Calculations on an O vacancy in a stack of monoclinic HfO<sub>2</sub>(010) sandwiched between TiN(001) electrodes (4-fold Hf-coordinated site in m-HfO<sub>2</sub>, 6.9 Å from the electrode's outermost plane at interface 2, 9.4×10¹³ cm⁻²) with HSE06 (remark: one site in one model; not checked against measurements) yield a formation energy at the electrode's Fermi level (against O2 molecules) of 6.39 eV, a scavenging energy to move this site's O into the electrode (negative if favourable) (on an inner site of the electrode's N, which is pushed towards the interface or into it) of 6.76 eV, a scavenging energy to move this site's O into the electrode (negative if favourable) (in a vacancy of N that the electrode already has) of 2.38 eV and an energy to move this site's O to the nearer interface (negative if favourable) of 0.60 eV. With HSE06, we obtain for an N vacancy in a stack of monoclinic ZrO2(010) between TiN(001) electrodes with 5.5 more O per nm² (interface 1, electrode-side interfacial plane, coordination 5 Ti, 9.2×10^13 cm^-2) (remark: one site in one model; the defect moves or rebonds away from this site; includes a wider rearrangement of the stack; not checked against measurements) a formation energy at the electrode's Fermi level (against N2 molecules) of -0.94 eV. Calculations on substitutional F at the O site in an amorphous HfO<sub>2</sub> stack between W(110) electrodes with 6.2 extra O/nm² (interface 1, 1.6 Å from the electrode's outermost plane, site bonded to 1 Hf and 2 W, 8.8×10¹³ /cm²) with LAK (remark: one site in one model; not checked against measurements) yield a formation energy at the electrode's Fermi level (against F2 molecules and O2 molecules) of 0.46 eV. Calculations on La substituting for Ru in an amorphous SiO<sub>2</sub> capacitor with Ru(0001) electrodes and 1.1 additional O atoms per nm² (interface 1, 1.2 Å from the electrode's outermost plane, site bonded to 1 O and 9 Ru, 10.5×10¹³ /cm²) with PBEsol (remark: one site in one model; the defect moves or rebonds away from this site; not checked against measurements) yield a formation energy at the electrode's Fermi level (against double hcp La and hcp Ru) of -2.59 eV. Calculations on an O vacancy in an Mo(110)/monoclinic HfO<sub>2</sub>(010)/Mo(110) stack with 5.6 more O per nm² (4-fold Hf-coordinated site in m-HfO<sub>2</sub>, 9.5 Å from the electrode's outermost plane at interface 2, 9.4×10¹³ cm⁻²) with HSE06 (remark: one site in one model; not checked against measurements) yield a formation energy at the electrode's Fermi level (against O2 molecules) of 6.49 eV, a scavenging energy to move this site's O into the electrode (negative if favourable) (between the electrode's inner atoms) of 5.99 eV and an energy to move this site's O to the nearer interface (negative if favourable) of 2.73 eV. With HSE06, we obtain for interstitial H in a stack of orthorhombic Hf0.5Zr0.5O2 between TiN(111) electrodes (N = 6.3×10¹³ cm⁻², 1.8 Å from the electrode's outermost plane at interface 1) (remark: one site in one model; run without spin; not checked against measurements) a formation energy at the electrode's Fermi level (against H2 molecules) of -1.01 eV.